Simulation summary

Q: What does r²SCAN give for a neutral Ta vacancy in YTa3N6 (P21/m)?
A: The M_tot(with vacancy) − M_tot(pristine) is 0.00 Bohr magnetons.

Q: What does r²SCAN give for a neutral Cu-site vacancy in LiTlCuInS₄ (I-4)?
A: The M_tot(with vacancy) − M_tot(pristine) is 0.00 Bohr magnetons.

Q: What does r²SCAN give for a neutral In-site vacancy in chalcopyrite-ordered InGaAs₂ (remark: unsure)?
A: The M_tot(with vacancy) − M_tot(pristine) is 0.00 Bohr magnetons.

Q: What does r²SCAN give for a neutral O vacancy in Sm2Ir2O7 (Fd-3m) (remark: 4f moments left out)?
A: The M_tot(with vacancy) − M_tot(pristine) is 0.54 Bohr magnetons.

Q: What does r²SCAN+U give for a neutral O-site vacancy in CaCoSi₂O₆ (C2/c)?
A: The M_tot(with vacancy) − M_tot(pristine) is 0.00 Bohr magnetons.

Task: estimate the r²SCAN result for a neutral O-site vacancy in Sn₃Nb₇O₂₀ (C2/c).
Answer: M_tot(with vacancy) − M_tot(pristine) -3.52 Bohr magnetons

Task: estimate the r²SCAN result for a neutral C-site vacancy in TaNbC₂ (R-3m).
Answer: M_tot(with vacancy) − M_tot(pristine) 0.00 Bohr magnetons

Q: What does GGA-PBEsol give for a neutral O vacancy in RbTh2(AsO4)3 (C2/c)?
A: The M_tot(with vacancy) − M_tot(pristine) is 0.00 Bohr magnetons.

Task: estimate the r²SCAN result for a neutral Ge vacancy in Ti3Ge2N2 (P63/mmc).
Answer: M_tot(with vacancy) − M_tot(pristine) 0.00 Bohr magnetons

Q: What does r²SCAN+U give for a neutral O-site vacancy in LiMg₂NiO₄ (Cmce)?
A: The M_tot(with vacancy) − M_tot(pristine) is 1.11 Bohr magnetons.

Task: estimate the r²SCAN result for a neutral O vacancy in KSr7Ir4Ta4O24 (P-4).
Answer: M_tot(with vacancy) − M_tot(pristine) 1.09 Bohr magnetons

Task: estimate the r²SCAN result for a neutral Sn-site vacancy in Hf₃Au₄Sn₄ (I-42m).
Answer: M_tot(with vacancy) − M_tot(pristine) 0.00 Bohr magnetons

Task: estimate the r²SCAN result for a neutral O-site vacancy in Y₄TiGe₃O₁₄ (R-3m).
Answer: M_tot(with vacancy) − M_tot(pristine) 0.00 Bohr magnetons

Q: What does r²SCAN give for a neutral Se-site vacancy in Sr₃SnSeS₃ (R3m)?
A: The M_tot(with vacancy) − M_tot(pristine) is 0.00 Bohr magnetons.

Q: What does r²SCAN+U give for a neutral O vacancy in Na6BaHf2Ti6O20 (R-3)?
A: The M_tot(with vacancy) − M_tot(pristine) is 2 Bohr magnetons.

Q: What does r²SCAN give for a neutral Fe-site vacancy in Fe₂Pt₅ (C2/c)?
A: The M_tot(with vacancy) − M_tot(pristine) is -2.77 Bohr magnetons.

Q: What does r²SCAN give for a neutral N-site vacancy in Hf₃ZrN₄ (P6₃/mmc)?
A: The M_tot(with vacancy) − M_tot(pristine) is 0.00 Bohr magnetons.

Task: estimate the r²SCAN result for a neutral Se-site vacancy in K₃Sc₃PoSe₅ (P2₁/m).
Answer: M_tot(with vacancy) − M_tot(pristine) 1.01 Bohr magnetons

Task: estimate the r²SCAN result for a neutral N-site vacancy in NaCa₁₄B₅N₁₅ (P4/m).
Answer: M_tot(with vacancy) − M_tot(pristine) -0.80 Bohr magnetons

Q: What does r²SCAN+rVV10 give for a neutral Te-site vacancy in Sr₆Mg₂Sb₂Te₅ (R-3m)?
A: The M_tot(with vacancy) − M_tot(pristine) is 0.00 Bohr magnetons.

Q: What does r²SCAN+rVV10 give for a neutral Ag-site vacancy in Pr₃Ag₃Sb₄ (I-43d) (remark: 4f moments left out)?
A: The M_tot(with vacancy) − M_tot(pristine) is 0.00 Bohr magnetons.

Q: What does r²SCAN give for a neutral N vacancy in Sc3ZrN3 (I-43m)?
A: The M_tot(with vacancy) − M_tot(pristine) is 0.00 Bohr magnetons.

Task: estimate the r²SCAN result for a neutral Co-site vacancy in ScMn₂Co₂Ni₂SnSb₂ (I-4m2).
Answer: M_tot(with vacancy) − M_tot(pristine) 2.28 Bohr magnetons

Task: estimate the r²SCAN result for a neutral Ni vacancy in Ni2Pd3 (C2/c).
Answer: M_tot(with vacancy) − M_tot(pristine) -0.68 Bohr magnetons

Q: What does r²SCAN+rVV10 give for a neutral Se-site vacancy in Ca₂TeSe (R-3m)?
A: The M_tot(with vacancy) − M_tot(pristine) is 0.00 Bohr magnetons.

Task: estimate the r²SCAN result for a neutral Zr-site vacancy in Zr₈Co₇Bi₈ (F-43m).
Answer: M_tot(with vacancy) − M_tot(pristine) 0.00 Bohr magnetons

Task: estimate the r²SCAN result for a neutral In vacancy in InAl3P4 (P-43m).
Answer: M_tot(with vacancy) − M_tot(pristine) 3 Bohr magnetons

Q: What does r²SCAN+U give for a neutral O-site vacancy in Sc₂WO₆ (P2/c)?
A: The M_tot(with vacancy) − M_tot(pristine) is 2 Bohr magnetons.

Q: What does r²SCAN give for a neutral Se vacancy in Sc5As4Se (Immm)?
A: The M_tot(with vacancy) − M_tot(pristine) is 0.00 Bohr magnetons.

Task: estimate the r²SCAN result for a neutral O-site vacancy in dolomite-type MgSn(BO₃)₂.
Answer: M_tot(with vacancy) − M_tot(pristine) 0.00 Bohr magnetons

Q: What does r²SCAN give for a neutral Zn vacancy in Zn25Be2S26 (Imm2)?
A: The M_tot(with vacancy) − M_tot(pristine) is 0.00 Bohr magnetons.

Q: What does r²SCAN give for a neutral Zr vacancy in Zr6Co5Bi6 (P-4m2)?
A: The M_tot(with vacancy) − M_tot(pristine) is 0.00 Bohr magnetons.